Computed values

1. tetragonal TiZn₂O₄, tellurium substitutional on zinc (6-fold site), 1/8 substitution: PBEsol substitution energy 4.8 eV
2. GdCsS₂ in R3̄m, no. 166, barium substitutional on cesium, 1/7 substitution: PBEsol substitution energy -0.4 eV
3. hexagonal perovskite NiBaO₃, sodium substitutional on barium, 1/6 substitution: rev-vdW-DF2 substitution energy 4.9 eV
4. ordered Cd₀.₅Zn₁.₅SiO₄ in Imm2, no. 44, tin substitutional on silicon, 1/4 substitution: PBEsol substitution energy 3.1 eV
5. Ti3Co4Zn in R-3m, Hf substituting for Ti (14-fold site), 1 in 12: SevenNet-l3i5 (machine-learned potential) substitution energy 0.0 eV
6. WNb₄C₂N₃ in P6̄m2, no. 187, hafnium substitutional on tungsten, 1/4 substitution: PET-MAD-S 1.6 (machine-learned potential) substitution energy -3.3 eV
7. MgRhZn in I4mm, Li substituting for Mg, 1 in 9: r2SCAN+SOC (remark: doubtful) substitution energy 0.4 eV
8. IrTa in Pmma, no. 51, copper substitutional on tantalum (site 2 of 2), 1/12 substitution: r2SCAN substitution energy 1.1 eV
9. Ru₂Sc₃Mg in P4/mmm, no. 123, nickel substitutional on ruthenium, 1/8 substitution: r2SCAN+rVV10 substitution energy 0.3 eV
10. CoRu₅NbTa in P4/mmm, no. 123, iron substitutional on cobalt, 1/4 substitution: PBEsol substitution energy 0.2 eV
11. MoMgF₆ in C2/m, no. 12, oxygen substitutional on fluorine (site 1 of 2), 1/24 substitution: rVV10 substitution energy 0.2 eV
12. Nb₄Ta₃ in I4/mmm, no. 139, molybdenum substitutional on tantalum (site 1 of 2), 1/15 substitution: BEEF-vdW substitution energy -0.3 eV
13. Pb₂HgSr₄ in R3̄m, no. 166, potassium substitutional on strontium (7-fold site), 1/16 substitution: r2SCAN substitution energy 1.4 eV
14. RuB in P-6m2, Pb substituting for Ru, 1 in 18: optB86b-vdW (remark: doubtful: it includes the strain energy of another functional's geometry) substitution energy 6.1 eV
15. Al₂GaBAs₄ in R3m, no. 160, tin substitutional on gallium, 1/4 substitution: r2SCAN+D3(BJ) (remark: doubtful: it includes the strain energy of another functional's geometry) substitution energy 1.8 eV
16. Ru₅VTa₂ in Pbam, no. 55, hafnium substitutional on vanadium, 1/4 substitution: r2SCAN (remark: doubtful) substitution energy -0.1 eV
17. Cu₃MgCa₂As₄ in P4̄m2, no. 115, nickel substitutional on copper (4-fold site), 1/12 substitution: SevenNet-l3i5 (machine-learned potential) substitution energy -0.1 eV
18. In₂Zr₆N in Fm3̄m, no. 225, phosphorus substitutional on nitrogen, 1/4 substitution: HSE06 substitution energy 0.9 eV
19. Co₇Si in Fm3̄m, no. 225, antimony substitutional on silicon, 1/4 substitution: optB88-vdW (remark: doubtful: it includes the strain energy of another functional's geometry) substitution energy 1.5 eV
20. In₇Ni₃ in Im3̄m, no. 229, lead substitutional on indium (4-fold site), 1/28 substitution: SG4 (remark: doubtful: it includes the strain energy of another functional's geometry) substitution energy 0.4 eV
21. In₃AuCo in P3m1, no. 156, lead substitutional on indium (9-fold site), 1/18 substitution: r2SCAN+SOC (remark: doubtful: it includes the strain energy of another functional's geometry) substitution energy 0.9 eV
22. Ir₃Si in I4/mcm, no. 140, palladium substitutional on iridium (13-fold site), 1/24 substitution: HSE06 (remark: doubtful: it includes the strain energy of another functional's geometry) substitution energy 0.5 eV
23. SnTi₃ in Pm3̄m, no. 221, silicon substitutional on titanium, 1/24 substitution: LDA (remark: doubtful: it includes the strain energy of another functional's geometry) substitution energy -0.5 eV
24. Al₃Cu₂NiZr₃ in P31m, no. 157, iron substitutional on copper, 1/6 substitution: r2SCAN+rVV10 substitution energy 0.7 eV
25. Zr₃Te in P4/mmm, no. 123, phosphorus substitutional on tellurium, 1/8 substitution: r2SCAN+SOC substitution energy -0.4 eV
26. AlYCO in P6₃mc, no. 186, silicon substitutional on carbon, 1/8 substitution: PET-OMat-S+D3(BJ) (machine-learned potential) substitution energy 1.3 eV
27. Sn₃Co₂Y₃ in P1̄, no. 2, lead substitutional on tin (3-fold site), 1/12 substitution: PBEsol substitution energy 0.8 eV
28. Sn₃CoIr₂Sc₃ in P6̄2m, no. 189, niobium substitutional on scandium, 1/9 substitution: r2SCAN+rVV10 (remark: doubtful: it includes the strain energy of another functional's geometry) substitution energy 1.3 eV
29. BSeS in P1̄, no. 2, antimony substitutional on selenium, 1/12 substitution: LDA (remark: doubtful: it includes the strain energy of another functional's geometry) substitution energy 1.3 eV
30. Y2Pt3AlGe4 in P-4m2, Si substituting for Ge (site 3 of 3), 1 in 16: HSE06 substitution energy -0.4 eV
31. ordered In₀.₅Al₀.₅As₀.₅Sb₀.₅ in R3m, no. 160, tin substitutional on antimony (next to 1 Al and 3 In), 1/8 substitution: r2SCAN+rVV10 substitution energy 0.7 eV
32. Hf₄CN₂ in I4̄m2, no. 119, chlorine substitutional on nitrogen (site 1 of 2), 1/10 substitution: PBEsol (remark: doubtful: two programs disagree under PBEsol) substitution energy 3.5 eV